DFT results

MnIr3Al4 in Pmmm, orthorhombic by DFT (r2SCAN) → average Bader volume per Mn atom 15.1 Å3, average Bader volume per Ir atom 24.2 Å3, average Bader volume per Al atom 5.0 Å3
CoPt3 in P63/mmc, hexagonal by DFT (r2SCAN) → closest Pt–Pt contact distance 2.71 angstrom, minimum cobalt–platinum bond distance d_min 2.73 angstrom
MgZnSe2 in I-42d, tetragonal by r²SCAN+rVV10 → average Bader charge of Mg 1.65 e, average Bader charge of Zn 0.84 e, average Bader charge of Se -1.24 e
FeCo2Ni in P4/mmm by DFT (r2SCAN) → R(450 nm) 56 %, R(550 nm) 61 %, R(633 nm) 64 %, R(650 nm) 64 %
Sc2Cu4As5 in I4/mmm, tetragonal by DFT (r2SCAN) → compression modulus 103 GPa
Hf3NbAl8 in R3m, rhombohedral by DFT (r2SCAN) → density of electronic states at ε_F 0.43 per eV per atom
La6AsP2Se3 in C2/m, monoclinic by r²SCAN+rVV10 → average Bader charge of La 1.63 e, average Bader charge of As -1.77 e, average Bader charge of P -1.86 e, average Bader charge of Se -1.43 e
BaPdF4 in Fddd, orthorhombic by hybrid DFT (HSE06) → calculated smallest direct band-gap energy E_g,dir 3.63 eV, calculated band gap with SOC 3.46 eV
Mn2I3Br in P3m1, trigonal by r²SCAN+U+rVV10 → volume per atom 32.2 Å³ per atom
LAMOX in P1, triclinic by DFT (r2SCAN) → electron occupation of the 2p subshell per oxygen atom 4.7, mean energy of the filled oxygen 2p states measured from the valence band edge -2.24 eV
Ti4SnP2S in P-6m2, hexagonal by DFT (r2SCAN) → Im ε_inter at ħω = 0.5 eV 58, Im ε_inter at ħω = 0.75 eV 44, Im ε_inter at ħω = 1 eV 33, Im ε_inter at ħω = 1.25 eV 28, Im ε_inter at ħω = 1.5 eV 28, Im ε_inter at ħω = 2 eV 14
Cs2AgLuF6 in Fm-3m, cubic by hybrid DFT (HSE06) → calculated smallest direct band-gap energy E_g,dir 5.55 eV, calculated band gap with SOC 5.21 eV
β-Y2NCl3 in C2/m, monoclinic by DFT (r2SCAN) → electron effective mass along the b axis 1.0 m_0, effective electron mass at 9° to the a direction 1.7 m_0, effective electron mass at 9° to the ab-plane normal 6.8 m_0
Zr3TiO8 in I-42m by hybrid DFT (HSE06) → calculated smallest direct band-gap energy E_g,dir 5.20 eV, calculated band gap with SOC 5.12 eV
TiMoP2 in Imm2 by DFT (r2SCAN) → Ti 3d contribution to N(E_F) in states per eV per Ti atom 0.18, Mo 4d contribution to N(E_F) in states per eV per Mo atom 0.21, P 3p contribution to N(E_F) in states per eV per P atom 0.030
Ba2Pd2Sn in C2/c by DFT (r2SCAN) → electron occupation of the 5p subshell per tin atom 3.4, occupied Sn 5p band centre relative to E_F -2.14 eV
Y3Ga5S12 in Ia-3d, cubic by DFT (r2SCAN) → volume per atom 21.0 Å³ per atom
Rb2Pa2Te5 in Cmce, orthorhombic by r²SCAN+rVV10 → formation energy per atom -1.20 eV atom⁻¹
TlIrIO6 in P312, trigonal by r²SCAN shifted to the HSE06 gap → real part of the refractive index at 589 nm with the electric field perpendicular to c 2.25, refractive index n_c at 589 nm 2.15
C18S2F10 in P-1, triclinic by r²SCAN+rVV10 → average Bader volume per C atom 8.6 Å3, average Bader volume per S atom 21.7 Å3, average Bader volume per F atom 15.2 Å3
MgBeTe2 in I-42d by r²SCAN+rVV10 → hydrostatic pressure coefficient of the energy gap -60.7 meV/GPa, calculated V(dE_g/dV) 2.93 eV, calculated dE_g^dir/d ln V 2.93 eV, inverse volume compressibility 48.2 GPa
potassium heptafluorotantalate in P21/c, monoclinic by DFT (r2SCAN) → cohesion energy calculated with SO coupling 5.01 eV atom⁻¹
Mg2Al3Ge in R-3m by DFT (r2SCAN) → real part ε_1 of the complex permittivity for 633 nm light -31, imaginary part of the relative permittivity at 633 nm 33
niobium dioxide in C2/m, monoclinic by hybrid DFT (HSE06) → calculated smallest direct band-gap energy E_g,dir 0.66 eV, calculated band gap with SOC 0.34 eV, calculated E_g^dir (with SOC) 0.66 eV; vs experiment: NbO2 (I41/a): band gap 0.88 eV
K3PaU2O9 in P-3m1, trigonal by DFT (r2SCAN) → electron effective mass m* 6.00 m_0
Rb2Ag2MgBr6 in C2/m, monoclinic by r²SCAN+rVV10 → zz component of the Mg electric-field-gradient tensor in its principal axis system 1.00 ×10²¹ V/m², EFG asymmetry parameter η at the Mg site 0.12, Mg quadrupolar coupling constant C_Q (absolute value) 4.80 MHz, highest Mg NQR frequency 1.44 MHz
KPrP4O12 in P21 by DFT (r2SCAN) → electron effective mass m* along a direction tilted 13° from the reciprocal axis a* 0.58 m_0, electron effective mass along the b axis 0.62 m_0, electron effective mass along a direction 13° from [001] 0.64 m_0
Gd3FeAlS7 in P63, hexagonal by DFT (r2SCAN) → magnetization M 0.58 μ_B/atom
ZrIr4Si2 in Pnma, orthorhombic by DFT (r2SCAN) → total DOS at the Fermi energy calculated with SOC 0.47 per eV per atom, cohesion energy calculated with SO coupling 6.62 eV atom⁻¹
(C4H8N10)Cl2·2H2O in P-1, triclinic by r²SCAN+rVV10 → hydrostatic pressure coefficient of the energy gap -5.6 meV/GPa, calculated V(dE_g/dV) 0.10 eV, calculated dE_g^dir/d ln V -0.17 eV, inverse volume compressibility 17.5 GPa
Ba2Sr3CaS6 in C2/m, monoclinic by r²SCAN+rVV10 → elastic constant C11 93.4 GPa, elastic constant C12 27.4 GPa, elastic constant C13 36.1 GPa, elastic constant C22 92.5 GPa, elastic constant C23 35.6 GPa, elastic constant C33 84.1 GPa
Sc2Pd3Au4 in C2/m, monoclinic by DFT (r2SCAN) → ρλ along the worst axis 17.1 ×10⁻¹⁶ Ω m²